formula & space group & system & theory & remark & result \\
\hline
Al2 Mn3 Zr1 & P4/mmm & - & rMS-RPBEl & - & N(E) within ~0.2 eV of E$_{F}$ 0.670 states/eV per atom; spin polarization near E$_{F}$ -33.71 %; highest spin magnetic moment among all atomic sites 3.374 Bohr magnetons \\
BaMg4Ga2Al & P4/mmm & - & PBEsol & - & N(E) within ~0.2 eV of E$_{F}$ 0.466 states/eV per atom; modulus of rigidity (Hill average) 27.43 GPa; polycrystalline Young's modulus (Hill) 67.40 GPa; elastic constant C$_{11}$ 75.44 GPa; elastic constant C$_{12}$ 22.15 GPa; elastic constant C$_{13}$ 25.52 GPa \\
Hg1 Mn3 S1 Te3 & Amm2 & at the lattice parameters of HgZn$_{3}$STe$_{3}$ & r2SCAN+rVV10 & - & N(E) within ~0.2 eV of E$_{F}$ 0.084 states/eV per atom; spin polarization near E$_{F}$ 26.74 %; highest spin magnetic moment among all atomic sites 4.487 Bohr magnetons \\
orthorhombic Ag$_{3}$Sn & - & - & r2SCAN & - & N(E) within ~0.2 eV of E$_{F}$ 0.250 states/eV per atom \\
Ca2 N2 Ru1 & I4/mmm & - & SCAN+rVV10 & doubtful & N(E) within ~0.2 eV of E$_{F}$ 0.407 states/eV per atom \\
Al6 La2 Pd1 & P$\bar{3}$m1 & - & optB88-vdW & - & N(E) within ~0.2 eV of E$_{F}$ 0.598 states/eV per atom \\
As1 Cu3 Te4 & I$\bar{4}$2m & -2% uniaxial deformation along [100] & LDA & - & N(E) within ~0.2 eV of E$_{F}$ 0.443 states/eV per atom \\
Al3 Nb1 Ti2 & Cmmm & - & PBEsol & doubtful: the average over energy may be far from the value at the Fermi level itself, and can even change the other way & N(E) within ~0.2 eV of E$_{F}$ 0.695 states/eV per atom \\
Ag5 Sn1 & P$\bar{6}$2m & - & HSEsol & - & N(E) within ~0.2 eV of E$_{F}$ 0.263 states/eV per atom \\
MoN (molybdenum mononitride) & P6$_{3}$/mmc & +0.75% uniaxial deformation along [0001] & BEEF-vdW & - & N(E) within ~0.2 eV of E$_{F}$ 0.401 states/eV per atom; energy relative to the unstrained structure 1.107 meV per atom; uniaxial stress (tension positive) 4.781 GPa \\
CdSn2Se3 & P-3m1 & - & SCAN+rVV10 & - & N(E) within ~0.2 eV of E$_{F}$ 0.019 states/eV per atom \\
Re3 S5 Te1 & Cm & - & rev-vdW-DF2 & - & N(E) within ~0.2 eV of E$_{F}$ 0.649 states/eV per atom \\
Bi3 Ga1 Hf2 & P$\bar{4}$m2 & - & AM05 & - & N(E) within ~0.2 eV of E$_{F}$ 0.454 states/eV per atom \\
SrIn2H2 & P-3m1 & - & PBEsol & - & N(E) within ~0.2 eV of E$_{F}$ 0.055 states/eV per atom; modulus of rigidity (Hill average) 29.24 GPa; polycrystalline Young's modulus (Hill) 70.57 GPa; elastic constant C$_{11}$ 101.9 GPa; elastic constant C$_{12}$ 36.98 GPa; elastic constant C$_{13}$ 17.44 GPa \\
Ge1 Ir2 Ni2 Si1 & P4mm & - & optB88-vdW & - & N(E) within ~0.2 eV of E$_{F}$ 0.855 states/eV per atom \\
C1 Si3 & P3m1 & pressure: 10 GPa & GAM & - & N(E) within ~0.2 eV of E$_{F}$ 0.221 states/eV per atom; mean carrier speed at the Fermi energy 5.640 10⁵ m/s; direction-averaged Drude plasma frequency 3.902 eV; intraband plasma energy for polarisation parallel to the basal plane 4.335 eV; intraband plasma energy for polarisation parallel to the c axis 2.843 eV; product of resistivity and electron mean free path, averaged over directions 20.04 10⁻¹⁶ Ω m² \\
Al4 Fe1 Hf3 & P4/mmm & - & PBEsol & - & N(E) within ~0.2 eV of E$_{F}$ 0.713 states/eV per atom \\
Ag1 Cu3 Ir1 & Cm & - & r2SCAN+rVV10 & - & N(E) within ~0.2 eV of E$_{F}$ 0.503 states/eV per atom \\
Al5N2P2Sb & R3m & +0.75% uniaxial strain along [11-20] & PBEsol & doubtful & N(E) within ~0.2 eV of E$_{F}$ 0.186 states/eV per atom \\
LaAu3Cu2 & P6/mmm & - & SG4 & - & N(E) within ~0.2 eV of E$_{F}$ 0.643 states/eV per atom \\
C3 Ta4 V2 & P3m1 & - & r2SCAN-L & - & N(E) within ~0.2 eV of E$_{F}$ 0.347 states/eV per atom \\
Ba1 Ga2 Ni2 & C2/m & - & r2SCAN & - & N(E) within ~0.2 eV of E$_{F}$ 0.614 states/eV per atom; direction-averaged Drude plasma frequency 3.211 eV; product of resistivity and electron mean free path, averaged over directions 19.57 10⁻¹⁶ Ω m² \\
Al1 Lu2 Si2 & Immm & - & HSEsol & - & N(E) within ~0.2 eV of E$_{F}$ 0.329 states/eV per atom \\
Si2 Ta1 Ti1 & P2/m & at the lattice parameters of TiTaAl$_{2}$ & r2SCAN+SOC & - & N(E) within ~0.2 eV of E$_{F}$ 0.765 states/eV per atom; mean carrier speed at the Fermi energy 4.238 10⁵ m/s \\